Computed values

tetragonal UNiB4 [I4/mmm] / vdW-DF2 / DOS within ~0.4 eV of EF 0.922 states/eV per atom / spin polarisation of the electronic states near the Fermi level 36.41 % / largest single-site spin moment (m_max) 1.347 μB
trigonal Hf4Cr2CN5 [P-3m1] / DFT (LDA) / DOS within ~0.4 eV of EF 0.357 states/eV per atom / spin polarisation of the electronic states near the Fermi level 11.34 % / largest single-site spin moment (m_max) 2.141 μB
orthorhombic SrCu2O3 [Cmmm], fluorine substituting for oxygen (3-fold site), 16.7% F / HISS (remark: doubtful: it relaxed to a cell whose proportions differ from the given one's by over 8%) / DOS within ~0.4 eV of EF 0.178 states/eV per atom
L21 ZrAu2In, neutral gold on the zirconium site, 32-atom cell / DFT-HSE06 / DOS within ~0.4 eV of EF 0.292 states/eV per atom
hexagonal Ta2MoCrN4 [P-6m2], copper substituting for chromium, 1 in 4 / DFT-PBEsol / DOS within ~0.4 eV of EF 0.450 states/eV per atom / spin polarisation of the electronic states near the Fermi level 3.02 % / total spin moment per cell 2.553 μB / largest single-site spin moment (m_max) 0.672 μB
trigonal In3PAs2 [P-3m1], neutral arsenic self-interstitial, 24-atom cell / rMS-RPBEl (remark: doubtful: a label or description may not fit the structure that was computed) / DOS within ~0.4 eV of EF 0.362 states/eV per atom
rhombohedral LaRhSn2 [R-3m], silver substituting for rhodium, 1 in 8 / r2SCAN+rVV10 / DOS within ~0.4 eV of EF 0.458 states/eV per atom
Ru5Co7 [P-6m2], Fe substituting for Co (site 2 of 4), 4.76% Fe / DFT-PBEsol (remark: doubtful) / DOS within ~0.4 eV of EF 1.084 states/eV per atom / spin polarisation of the electronic states near the Fermi level -15.65 % / total spin moment per cell 23.91 μB / largest single-site spin moment (m_max) 2.559 μB
tetragonal Sc2AgSi2 [P4/mbm] / DFT-r2SCAN / DOS within ~0.4 eV of EF 0.444 states/eV per atom
Pt3NiCuAl7 [Amm2], neutral Pt vacancy (next to 7 Al and 1 Ni), 24-atom cell / mBEEF / DOS within ~0.4 eV of EF 0.385 states/eV per atom
monoclinic CaRhZn [C2/m], neutral rhodium on the zinc site, 36-atom cell / N12 / DOS within ~0.4 eV of EF 0.601 states/eV per atom
orthorhombic Sc8Ru6CoRh [Cmmm] / DFT-PBEsol / DOS within ~0.4 eV of EF 0.774 states/eV per atom / energy relative to the composition-weighted average of Sc4Ru3Co and Sc4Ru3Rh in their I4/mmm forms 0.358 meV/atom
CuAl2-type AgIn2, yttrium substituting for indium, 1 in 16 / DFT-HSE06 / DOS within ~0.4 eV of EF 0.338 states/eV per atom
triclinic HfNiZn11 [P-1] / DFT-PBEsol / DOS within ~0.4 eV of EF 0.316 states/eV per atom
tetragonal ScCo2NiC [P4/mmm], neutral carbon on the nickel site, 30-atom cell / DFT-PBEsol / DOS within ~0.4 eV of EF 0.627 states/eV per atom
cubic LaPd7 [Fm-3m], neutral palladium on the lanthanum site, 32-atom cell / DFT-PBEsol (remark: doubtful) / DOS within ~0.4 eV of EF 1.284 states/eV per atom